First-principles data

## PdSe6Br2 [P-1]
rVV10 results
volume: 27.1 Å³/atom

## CsKRb2Na4Te4 [I4mm]
GW (G0W0 from PBEsol) results
theoretical smallest direct gap: 3.305 eV

## TiTe2 [P63mc]
r2SCAN results
density of states within about 0.2 eV of the Fermi level: 0.435 states/eV per atom

## orthorhombic Ga₃NPAs [Imm2], using the Al₃NPAs cell parameters
HSE06 results
theoretical smallest direct gap: 0.756 eV

## monoclinic ordered InSnI₀.₅Br₂.₅ [Cm]
r2SCAN results
hole mass (harmonic mean over directions): 0.714 m_e
highest zone-centre vibration of the computed cell: 172.6 cm⁻¹
energy of mixing from InSnI3 and InSnBr3 in the C2/m structure: 2.548 meV/atom

## litharge (lead monoxide), [100] axis strained by +1.6%, remaining dimensions unchanged
HSE06 results
theoretical band gap: 2.03 eV
observed: unstrained PbO (α, P4/nmm): band gap = 1.96 eV (direct)

## monoclinic Ba₂Bi₂O₂S₃ [C2/m], under biaxial strain of -2.25% in the (100) plane
PBEsol+D3(BJ) results
theoretical band gap: 1.67 eV

## cubic CuHf₃N₄ [Pm-3m]
LDA results
density of states within about 0.2 eV of the Fermi level: 0.283 states/eV per atom

## trigonal ordered Ta₀.₅Nb₀.₅SiC₂ [P3m1], under biaxial strain of -4.5% in the (10-10) plane
HSE06 results
volume: 11.4 Å³/atom

## HfTaCS [P-6m2]
HSE06 results
remark: doubtful: it includes the strain energy of another functional's geometry
energy of formation: -1.16 eV/atom

## tetragonal In₄GeS₃ [I4/mmm]
HSE12 results
volume: 22.0 Å³/atom

## Fe2Pd [Fd-3m]
HSE06 results
theoretical band gap: 0.00 eV